[PBEsol] F3 Li1 Na2 O3 W1 (R3, No. 146): CBM effective mass = 2.96 mₑ
[PBEsol] As4 S7 Sn1 (Cm, No. 8): CBM effective mass = 0.20 mₑ
[mBJ] O6 Pb2 Sn1 Zr1 (R3, No. 146): CBM effective mass = 0.41 mₑ
[PBEsol] Au2 Br4 K5 Rb1 (C2, No. 5) (remark: doubtful): CBM effective mass = 0.77 mₑ
[LDA] Rb4GaI5 (I4): CBM effective mass = 0.65 mₑ
[r2SCAN] Al3 Co3 Li3 Nb1 Ta2 (Imm2, No. 44) (remark: doubtful): CBM effective mass = 0.36 mₑ
[PBEsol] Li1 Lu1 Te2 (R3̄m, No. 166): CBM effective mass = 0.35 mₑ
[r2SCAN] ScVO4 (P2/c): CBM effective mass = 3.38 mₑ
[PBEsol] ordered Sr₀.₇₅Ca₀.₂₅S (P4/mmm, No. 123) (remark: doubtful): CBM effective mass = 0.40 mₑ
[TASK] Al1 S1 (C2/m, No. 12): CBM effective mass = 0.50 mₑ
[r2SCAN] ordered In₀.₈Al₀.₂As (I4̄, No. 82): CBM effective mass = 0.04 mₑ
[HISS] Cl6 Mg2 Mn1 (C2/m, No. 12), sheet, 2-layer: CBM effective mass = 1.07 mₑ
[LDA] Ca2 Pb4 S1 Se3 Te2 (Pmmm, No. 47): CBM effective mass = 0.19 mₑ
[HSE12] SiP (R3m), sheet, 2 layers: CBM effective mass = 0.25 mₑ
[r2SCAN] Al1 Cu2 Ga1 Te4 (C2, No. 5) (remark: doubtful): CBM effective mass = 0.23 mₑ
[PBEsol] Bi1 Ca1 Na3 Sb2 Sr2 (Amm2, No. 38): CBM effective mass = 0.10 mₑ
[r2SCAN] Br2 Cs1 F1 (P4/mmm, No. 123): CBM effective mass = 0.41 mₑ
[r2SCAN] Sn5GeSi6N16 (P1): CBM effective mass = 0.35 mₑ
[r²SCAN+rVV10] As2 O1 Se2 (C2/m, No. 12): CBM effective mass = 0.42 mₑ
[PBEsol] ordered Ga₀.₈Al₀.₂Sb (I4̄m2, No. 119) (remark: doubtful: the gap is so narrow that the bands may be inverted): CBM effective mass = 0.02 mₑ
[r²SCAN+D3(BJ)-ATM] Mg2 N2 Zn1 (C2/m, No. 12): CBM effective mass = 0.22 mₑ
[MGGAC] ordered Mg₀.₅Zn₀.₅Se (Cmmm, No. 65): CBM effective mass = 0.23 mₑ
[PBEsol] Ga2Al3P2Sb3 (Cm) (remark: doubtful: the gap is so narrow that the bands may be inverted): CBM effective mass = 0.18 mₑ
[HSE06] Li3 Nb1 O4 (Pmn2₁, No. 31) (remark: doubtful): CBM effective mass = 1.88 mₑ
[r2SCAN] Sr2La2O5 (Cmce): CBM effective mass = 1.31 mₑ
[r²SCAN+rVV10] Ga2 Hg3 I3 In1 Te3 (P31m, No. 157) (remark: doubtful): CBM effective mass = 0.14 mₑ
[r2SCAN] Sr2ZnNAs (P21/m): CBM effective mass = 0.69 mₑ
[BEEF-vdW] spinel ZnGa₂O₄ (Fd3̄m, No. 227): CBM effective mass = 0.23 mₑ
[r2SCAN] As1 F5 Fr2 O1 (I4mm, No. 107): CBM effective mass = 0.66 mₑ
[mTASK] As2 Cs1 O8 Ta1 (C2/m, No. 12): CBM effective mass = 1.00 mₑ
[r2SCAN] Al2 Mg1 S3 Se1 (Cm, No. 8): CBM effective mass = 0.40 mₑ
[r²SCAN+D4] ordered In₀.₅Ga₀.₅Se (Pmma, No. 51), sheet, 2-layer: CBM effective mass = 0.17 mₑ